Computed values

H/Ge(100)-(2×1) (two H per dimer, one on each atom), recoil ejection of GeH from the surface, whole-group recoil of GeH (3 Ge-Ge bonds to the surface, Ge depth 1.45 Å below the highest atom), polar angle 25° from the outward normal, random unblocked azimuth, 1.28 nm² cell, 0 K; r2SCAN; mean length of its Ge-Ge bonds to the surface (before the kick) 2.47 Å; Ge-H bond length within the group (before the kick) 1.55 Å; total Bader charge of the group (before the kick) 0.00 e